Computed values

Formula	Space group	System	Method	Remark	Ionisation energy [eV]
KCaAs	P4/nmm	(100) surface, 5.1 Å film	TASK	-	2.01
Na2ZnPH	P21/m	(010) surface, 9.9 Å film	vdW-DF3-opt1	-	4.17
Cu2TiTe3	P21/m	sheet, 1 layer	HSE12s	-	4.74
InGa<sub>3</sub>N<sub>2</sub>Sb<sub>2</sub>(010) slab	Cm	t<sub>film</sub> = 9.5 Å	rev-vdW-DF2	-	4.76
CaTlI<sub>3</sub>	-	Hg at the Tl position in a sheet, site fraction 1/6	DFT-PBEsol	doubtful	5.04
LiAuS<sub>2</sub>(110) slab	C2/m	t<sub>film</sub> = 12.6 Å	BEEF-vdW	-	5.61
LaFI2	P63/mmc	sheet, 1 layer	rVV10	-	6.51
Ga2S2Te	Cc	(010) surface, 13.9 Å film	DFT-PBEsol	-	5.47
Cu<sub>2</sub>CdSiS<sub>3</sub>Se(010) slab	Cm	t<sub>film</sub> = 7.7 Å	r²SCAN+D3(BJ)-ATM	-	5.84
MgTiN<sub>2</sub>(11-20) slab	R-3m	t<sub>film</sub> = 10.5 Å	DFT (LDA)	-	4.37
Tl2HgSe2	Pbam	(010) surface, 5.7 Å film	HISS	-	5.47
PbSnSe<sub>2</sub>	R3m	two-dimensional (2D) nanosheet, 1L	rVV10	doubtful	5.67
Pb4SnSe4Te	Cm	(010) surface, 6.5 Å film	hybrid DFT (HSE06)	-	4.75
KAuSe(100) slab	Cmcm	t<sub>film</sub> = 9.7 Å	hybrid DFT (HSE06)	-	4.85
FrLuS<sub>2</sub>(11-20) slab	R-3m	t<sub>film</sub> = 7.9 Å	DFT-PBEsol	-	4.19
Sn2InSbSe5	Cmc21	sheet, 2 layers	hybrid DFT (HSE06)	-	4.90